Computed values

r2SCAN + spin-orbit coupling gives Ga5As3S3 (Pmm2) a undoped Seebeck coefficient with scattering by density of states (900 K) of -545 μV/K.
r2SCAN + spin-orbit coupling predicts that p-type carriers in BaSrMgAs$_2$ (Cmc2$_1$) has a highest power factor over relaxation time (with a coefficient of at least 100 microvolt per K, 300 K) of 6.2 ×10¹⁰ W/(m K² s).
r2SCAN+rVV10 predicts that HfGeS$_4$ (Cmc2$_1$) (calculated at 300 K) has a median speed (heat carriers along the worst direction) of 1.2 km/s and a median lifetime (heat carriers along the worst direction) of 78 ps.
r²SCAN predicts that Cd$_2$GeAs$_4$ (Pnma) has an electron Frohlich coupling of 0.186, an electron polaron binding of 3.0 meV, an electron polaron mass of 0.14 m_e, a hole Frohlich coupling of 0.376, a hole polaron binding of 6.2 meV and a hole polaron mass of 0.55 m_e.
HSE06 + spin-orbit coupling predicts that p-type carriers in Sr2PbO4-type Cd$_2$SnO$_4$ has a Seebeck coefficient at 900 K (doping 1e+18 per cm³) of 840 μV/K, a Seebeck coefficient at 900 K (doping 1e+19 per cm³) of 642 μV/K, a Seebeck coefficient at 900 K (doping 1e+20 per cm³) of 444 μV/K and a Seebeck coefficient at 900 K (doping 1e+21 per cm³) of 246 μV/K.
r2SCAN+U gives PbFe(SeO$_4$)$_2$ (C2/m) (remark: has imaginary modes; without LO-TO splitting) a top optical phonon of 920 cm-1.
r2SCAN+U gives the chromium titanium fluoride CrTiF6 (P-1) a highest mode slope of -2.2 cm-1/GPa, a highest mode Gruneisen parameter of -0.09, a least Gruneisen parameter of modes from 50 cm-1 of -0.16 and a bulk modulus of 27 GPa.
r²SCAN predicts that cubic perovskite CsCaF3 (Pm-3m) has a rms displacement along one axis at 298 K (Cs) of 0.120 Å, a rms displacement along one axis at 298 K (Ca) of 0.084 Å and a rms displacement along one axis at 298 K (F) of 0.134 Å.